Computed values

BeMg3SeTe2S in Cm | r²SCAN+D3(BJ) | average electron effective mass 0.31 m₀